Computed values

HSE06 gives CdGe4HgPd2Y2 (C222) (remark: doubtful: the cell and its end members may not have kept one structure) a ΔH_mix relative to YPdCdGe2 (I-4m2) and YPdHgGe2 (I-4m2) of 1.696 meV/atom.
PET-OMat-S (machine-learned potential) predicts that Ni6SnSb (P-6m2) has a V/N of 12.9 Å3/atom.
PET-MAD-S 1.6+D3(BJ) (machine-learned potential) gives CsLiMgTe2 (I-4m2) a frequency of the lowest Γ-point optical mode (negative values denote imaginary frequencies) of 53.15 cm-1.
PET-OMat-S+D3(BJ) (machine-learned potential) predicts that Al2MgSe4 (R-3m) has a mean phonon thermal conductivity κph at a temperature of 300 K of 9.881 W/(m K), a lattice thermal conductivity perpendicular to the c axis at 300 K of 14.14 W/(m K), a lattice thermal conductivity in the c direction at 300 K of 1.356 W/(m K) and a direction-averaged lattice contribution to the thermal conductivity at 300 K with every element isotopically pure of 10.44 W/(m K).
r²SCAN+D3(BJ) predicts that pyrite-type N2Si (uniaxial strain ε = -1% along [111]) has an ε(0) of 10.4.
LDA gives AlB2-type YB2 (P6/mmm) an electronic DOS in a window of about ±0.2 eV centered on the Fermi energy of 0.337 states/eV per atom and a mean Fermi velocity ⟨vF⟩ of 5.876 10⁵ m/s.
B3PW91 predicts that AlGaSb2 (R3m) has a calculated E_gap of 1.23 eV.
PBEsol predicts that GaSi2Zr (I4/mmm) has an electronic DOS in a window of about ±0.2 eV centered on the Fermi energy of 0.561 states/eV per atom, a mean Fermi velocity ⟨vF⟩ of 4.790 10⁵ m/s, a G_VRH of 31.22 GPa, a Young's modulus E in the Hill approximation of 86.10 GPa, a stiffness matrix element C11 of 141.0 GPa and a stiffness matrix element C12 of 122.0 GPa.
DD-r²SCANH predicts that LiNaSe4SiZn (Pc) has a calculated E_gap of 4.13 eV.
N12 predicts that P3Y2Zr (I4/mmm) (-1% biaxial strain parallel to (001)) has an electronic DOS in a window of about ±0.2 eV centered on the Fermi energy of 0.248 states/eV per atom, a strain energy of 4.263 meV/atom and a mean in-plane normal stress in the tension-positive convention of -3.319 GPa.
HSE06 predicts that HfN2Sc (R-3m) (remark: doubtful: it includes the strain energy of another functional's geometry) has an energy relative to the P4/mmm phase of 3.64 meV/atom.
r2SCAN gives GeS2 (P41212) a crystallographic density Dx of 3.159 g/cm³, an average nearest-neighbor distance ⟨dNN⟩ of 2.209 Å, a lattice constant a of 5.914 Å, a c lattice constant of 8.219 Å and an average S-site bond length (2 nearest neighbors) of 2.231 Å. When GeS2 (phase not stated) is measured, the density is 2.94 g/cm³ (287 K).
PET-MAD-S 1.6 (machine-learned potential) gives Cs2SSb2SeTe2 (P1) a heat of formation of -0.74 eV per atom.
AM05 gives Ni2W (P6/mmm) a heat of formation of -0.07 eV per atom.
HSE06 gives CNTi2V2 (Imm2) a calculated E_gap of 0.00 eV.
LDA predicts that InAlP2 (P3m1) (+3% biaxial strain in the (0001) plane) has a strain energy of 19.63 meV/atom and a mean in-plane normal stress in the tension-positive convention of 4.650 GPa.